Calculated properties

At the r2SCAN+rVV10 with HSE06 band edges level, ScAlN2 (010) (Pmc2_1) [wurtzite (10-10)] with a BN (100) (F-43m) overlayer shows a valence offset (film less substrate) of 1.47 eV and a conduction offset (film less substrate) of 3.05 eV. According to r2SCAN with HSE06 band edges, the interface between Eu and BAs (110) (remark: this method failed a lab check: a barrier's change between two contacts on one III–V crystal; this method failed a lab check: a barrier's change between two nitrides or other such compounds on Si or Ge) has an electron barrier of 1.38 eV and a hole barrier of 0.379 eV. According to r2SCAN+rVV10 with HSE06 band edges, the Cu (111) (Fm-3m)/Li3P (10-10) (P6_3/mmc) contact, lattice match 2 (remark: this method failed a lab check: a barrier's change between two metals on one substrate) has an electron barrier of 0.238 eV and a hole barrier of 1.05 eV. According to r2SCAN+rVV10 with HSE06 band edges, InSb (110) (F-43m) with a Na2S (110) (Fm-3m) overlayer has a valence offset (film less substrate) of -2.56 eV and a conduction offset (film less substrate) of 0.940 eV. At the r2SCAN+rVV10 level, TiGe2 (111) (Fddd) on Mg (10-11) (P6_3/mmc) shows a work of separation of 1.71 J/m², a shortest distance across of 2.58 Å and a contact potential of 0.609 eV. At the r2SCAN+rVV10 level, AlAs (100) (F-43m) on Cu2ZnSnSe4 (100) (I-4) shows a work of separation of 2.44 J/m², a shortest distance across of 2.35 Å and an interface dipole of 0.842 eV. According to r2SCAN+rVV10, Ti2AlC (0001) (P6_3/mmc) on In4Te3 (010) (Pnnm) has a shortest distance across of 2.65 Å and an interface dipole of 0.0877 eV. At the r2SCAN+rVV10 with HSE06 band edges level, SiGe (110) (F-43m) with a K2HgO2 (001) (I4/mmm) overlayer shows a valence offset (film less substrate) of -0.715 eV and a conduction offset (film less substrate) of 1.56 eV. At the DFT (r2SCAN) level, YCa2O3 in No. 71 shows a volume of 13.7 Å³/atom. According to r2SCAN+rVV10 with HSE06 band edges, Cmcm Ca3VN3(001) on P-4m2 AlInP2(100) [zincblende (110)] has a valence offset (film less substrate) of 0.188 eV and a conduction offset (film less substrate) of -0.0918 eV. At the r2SCAN+rVV10 level, Sb2S3 (101) (Pnma) on BaMg2As2 (0001) (P-3m1), lattice match 2 shows a work of separation of 0.500 J/m², a shortest distance across of 2.53 Å and an interface dipole of 0.602 eV. At the r2SCAN+rVV10 with HSE06 band edges level, the Al (110) (Fm-3m)/La2Hf2O7 (110) (Fd-3m) contact (remark: this method failed a lab check: a barrier's change between two metals on one substrate) shows an electron barrier of 1.29 eV and a hole barrier of 4.62 eV. At the r2SCAN+rVV10 level, ZnGa2O4 (110) (Fd-3m) on ScNiSb (110) (F-43m) shows a work of separation of 2.02 J/m², a shortest distance across of 1.92 Å and an interface dipole of 0.912 eV. According to HSE06 with r2SCAN's spin-orbit shift, LaOCl/GaGeTe bilayer has a calculated lower sheet's gap of 1.58 eV and a calculated upper sheet's gap of 5.90 eV. According to r2SCAN+rVV10, Fm-3m Ag(110) on Fd-3m MgAl2O4(110) (remark: this method failed a lab check: work of separation) has a work of separation of 0.864 J/m². At the r2SCAN+rVV10 level, TiN (100) (Fm-3m) on PbI2 (0001) (P6_3mc) [4H polytype] (remark: this method failed a lab check: work of separation) shows a work of separation of 0.367 J/m².